crystal	symmetry	case	theory	remark	result
Li₃MgIn₄	P4̄m2	-	PBEsol	-	atomic volume 20.8 Å³/atom
Tl4MnPbF12	R-3m	at 6 GPa	PBEsol+U	-	magnetic moment 0.17 μB/atom
Ni2CoCuIn2	P3m1	+1.5% biaxial strain in the (0001) plane	TM	-	mean density of states in a window of roughly ±0.2 eV centred on EF 0.548 states/eV per atom; spin polarization near the Fermi level -16.28 %; largest local spin magnetic moment μ_spin 1.158 μ_B
Ti₃MoRu₃Co	P4mm	-	MS-B86bl	-	mean density of states in a window of roughly ±0.2 eV centred on EF 0.418 states/eV per atom; spin polarization near the Fermi level 17.07 %; largest local spin magnetic moment μ_spin 1.655 μ_B
La9Ir2Sn3	P-3m1	-	r2SCAN	-	mean density of states in a window of roughly ±0.4 eV centred on EF 0.943 states/eV per atom
Mg₂Pb₅S₅Se₂	Cm	-2% axial strain in the [010] direction	PBEsol	doubtful: the gap is so narrow that the bands may be inverted	hole conductivity effective mass (directional harmonic mean) 0.270 m_0
Mn2CoPt2Pd3	Amm2	at 10 GPa	PET-OMat-S (machine-learned potential)	-	atomic volume 13.4 Å³/atom
MgHf4N5	Immm	-	PBEsol	-	mean density of states in a window of roughly ±0.2 eV centred on EF 0.216 states/eV per atom; Hill-averaged shear modulus GH 180.0 GPa; E_VRH 436.9 GPa; VRH Poisson's ratio 0.214; longitudinal wave velocity of the polycrystalline aggregate 6.428 km/s; transverse acoustic velocity vT in polycrystalline form 3.878 km/s
Hf₂CrMn	Fm3̄m	-	SevenNet-l3i5 (machine-learned potential)	-	longitudinal wave velocity of the polycrystalline aggregate 3.808 km/s; transverse acoustic velocity vT in polycrystalline form 1.137 km/s; Debye temperature from elastic constants 151.2 K
Cs₄IrS₄	C2/m	-	vdW-DF-cx	not the ground state	largest local spin magnetic moment μ_spin 1.084 μ_B
Mo4Al3	Fmmm	-	r2SCAN	-	atomic volume 15.2 Å³/atom
KIrSe2	R-3m	-	PBEsol	-	lowest zone-center optical phonon frequency (negative if imaginary) 100.6 cm-1
Co₃Au₃In₂	Pm	-	BEEF-vdW	-	magnetic moment 0.00 μB/atom
Ge₃Si₃N₈	R3	[0001] axis strained by +3%, remaining dimensions unchanged	evGW@r²SCAN	-	computed band gap 5.02 eV
Pt₅SSe₈Te	P3m1	biaxially strained by +2% in the (0001) plane	r²SCAN+D3(BJ)	-	out-of-plane strain normal to (0001) -4.457 %
In₄NPAs₂	P3m1	P = 4 GPa	MVS	-	computed band gap 0.00 eV
ZrMn₂Pd₉	P4/mmm	[100] axis strained by +2.4%, remaining dimensions unchanged	PET-OMat-S (machine-learned potential)	-	energy difference ΔE with respect to the unstrained lattice 5.043 meV/atom; applied uniaxial stress (σ > 0 for tension) 4.337 GPa
Ti₃Cr₂	R3̄m	-	LDA	doubtful: it includes the strain energy of another functional's geometry	E_f 0.02 eV per atom
Cu4Si	I4/m	-	LDA	doubtful: it includes the strain energy of another functional's geometry	E_f -0.06 eV per atom
ScTi₂NbO₇	Cmcm	-	optPBE-vdW	doubtful: it includes the strain energy of another functional's geometry	E_f -3.05 eV per atom
Sc₆C	P3̄1m	-	LDA	-	E_f -0.15 eV per atom
SrPtSb	P6₃/mmc	-	PBEsol	-	mean density of states in a window of roughly ±0.2 eV centred on EF 0.820 states/eV per atom
MgZn2Te3	Cm	-	MACE-MPA-0 (machine-learned potential)	-	atomic volume 31.4 Å³/atom
OCl2	I41/amd	at 1 GPa	HSE06+D3	-	lattice parameter a 7.572 Å; c lattice constant 9.291 Å; mass density 2.167 g/cc; average nearest-neighbor distance 1.680 Å; minimum first-shell coordination distance d_min of O 1.680 Å; distance from O to its farthest first-shell neighbor 1.680 Å